Calculated properties

Calculations on the band of the bend of CH bonded to two C (mixed with the rock of CH3 bonded to O; the 2nd highest in wavenumber of 8 such; 2 modes per cell) at the reacting site after the step O-H* + SiPh(OMe)3 → O-SiPh(OMe)2* + MeOH on α-cristobalite SiO2(101) with 4.9 single silanols per nm² (1.6 nm² cell) with rev-vdW-DF2 (remark: such values missed their lab check in r2SCAN+rVV10; the product may have lower forms) yield an intensity-weighted band center in the harmonic approximation of 1171 1/cm.